compound	system	functional	remark	log10 of the net rate per site in s⁻¹ at 150 °C, ignoring competing reactions	log10 of the net rate per site in s⁻¹ at 250 °C, ignoring competing reactions	log10 of the net rate per site in s⁻¹ at 350 °C, ignoring competing reactions	log10 of the net rate per site in s⁻¹ at 450 °C, ignoring competing reactions
clean amorphous HfO2	reaction Ru(dmbd)(CO)3 → RuC9H10O3* (in which its C bonds to the surface's O; Ru(dmbd)(CO)3 = tricarbonyl(2,3-dimethylbutadiene)ruthenium), A = 1.19 nm², P = 10 Pa	transition-state theory on r2SCAN+rVV10	this method missed its lab check on sticking probabilities; one patch of a glass that a learned potential made; the product can fall back, so it assumes a further step that takes 1 s	1.8	-1.3	-3.9	-5.7